Simulation summary

Task: estimate the r2SCAN result for Cu3ZnGa2Si5AsP12 [P1].
Answer: density 3.69 g/cm^3, energy relative to competing phases 25 meV/atom and energy of cohesion 3.87 eV atom⁻¹